DFT results

rev-vdW-DF2 gives Cd substituting for Ag (4-fold site) in Ba2PdAg3Sb4 (P-4m2) (1 in 12) (remark: doubtful: it includes the strain energy of another functional's geometry) a substitution energy of 0.0 eV.
optB86b-vdW gives niobium incorporated on the tantalum sublattice (next to 5 Ta and 3 W) in Ta4W3 (R-3m) (1 in 16) (remark: doubtful: it includes the strain energy of another functional's geometry) a substitution energy of 0.0 eV.
DFT (PBEsol) gives silicon incorporated on the arsenic sublattice (4-fold site) in LaCoNiAs2 (Cmme) (1 in 12) a substitution energy of 0.1 eV.
optPBE-vdW predicts that gallium incorporated on the aluminum sublattice (6-fold site) in Ba7Al13 (P-3m1) (1 in 26) (remark: doubtful: it includes the strain energy of another functional's geometry) has a substitution energy of -0.2 eV.
r2SCAN+rVV10+SOC gives As substituting for Te (next to 3 Sc) in Sc2GeSb2Te7 (P-3m1) (1 in 21) (remark: doubtful) a substitution energy of 1.2 eV.
MS-PBEl gives gold incorporated on the palladium sublattice (12-fold site) in PdNi2Ge2 (P1) (1 in 6) (remark: doubtful: it includes the strain energy of another functional's geometry) a substitution energy of 1.0 eV.
vdW-DF2 predicts that Zn substituting for Mg in BaCaMgAu2 (I-4m2) (1 in 5) has a substitution energy of -0.2 eV.
optB88-vdW predicts that barium incorporated on the cesium sublattice in Cs2AgAuTe2 (P-6m2) (1 in 8) (remark: doubtful: it includes the strain energy of another functional's geometry) has a substitution energy of -0.5 eV.
AM05 gives cobalt incorporated on the nickel sublattice (site 1 of 2) in Ni2CuAl (I-4m2) (1 in 16) (remark: doubtful: it includes the strain energy of another functional's geometry) a substitution energy of 0.5 eV.
hybrid DFT (HSE06) predicts that Ga substituting for Ge (next to 4 Ni, 1 Pd and 4 Pt) in PdPtNi2Ge2 (P4mm) (1 in 8) has a substitution energy of -0.4 eV.
r2SCAN+SOC predicts that lanthanum incorporated on the strontium sublattice in Sr2Cu3InSn4 (C222) (1 in 6) (remark: doubtful: it includes the strain energy of another functional's geometry) has a substitution energy of -0.5 eV.
mBEEF gives W substituting for Sc (12-fold site) in Sc5Pd4Si6 (C2/m) (1 in 10) (remark: doubtful: it includes the strain energy of another functional's geometry) a substitution energy of 3.1 eV.
PET-OMat-S (machine-learned potential) gives boron incorporated on the lithium sublattice in ferroelectric LiTaO3 (R3c) (1 in 8) a substitution energy of 3.7 eV.
DFT (r2SCAN) predicts that sodium incorporated on the calcium sublattice in Ba2CaBiO6 (R-3) (1 in 4) has a substitution energy of 5.4 eV.
DFT-LDA predicts that silicon incorporated on the phosphorus sublattice (next to 1 B) in Ga2B3P5 (Imm2) (1 in 15) (remark: doubtful: it includes the strain energy of another functional's geometry) has a substitution energy of 1.3 eV.
r2SCAN-L predicts that Ag substituting for Pd (14-fold site) in Mg2Pd5P2 (P4/mmm) (1 in 20) (remark: doubtful: it includes the strain energy of another functional's geometry) has a substitution energy of 0.6 eV.
rVV10 predicts that fluorine incorporated on the oxygen sublattice in MoOBr4 (I4) (1 in 5) has a substitution energy of -0.5 eV.
DFT (r2SCAN) gives molybdenum incorporated on the hafnium sublattice in HfTiGe (P31m) (1 in 9) a substitution energy of 1.2 eV.
r2SCAN+rVV10 predicts that lead incorporated on the germanium sublattice (site 3 of 3) in wollastonite-type CaGeO3 (1 in 6) has a substitution energy of 3.6 eV.
r2SCAN+D3(BJ) predicts that tantalum incorporated on the hafnium sublattice (next to 2 S, 1 Se and 3 Te) in Hf3S2SeTe3 (Cm) (1 in 9) has a substitution energy of 2.2 eV.
DFT (PBEsol) gives rhenium incorporated on the manganese sublattice in Ca3Mn2O7 (Cmc21) (1 in 8) (remark: not the ground state; doubtful) a substitution energy of 0.6 eV.
DFT (r2SCAN) gives Si substituting for Zn in ilmenite-type ZnGeO3 (R-3) (1 in 8) a substitution energy of 2.7 eV.
rMS-RPBEl predicts that Mo substituting for Nb in NbCu2 (P6/mmm) (1 in 12) (remark: doubtful: it includes the strain energy of another functional's geometry) has a substitution energy of 0.9 eV.
vdW-DF2 predicts that Sb substituting for Sn (8-fold site) in Ni6Cu4Sn3Bi (Cm) (1 in 9) (remark: doubtful: it includes the strain energy of another functional's geometry) has a substitution energy of -0.4 eV.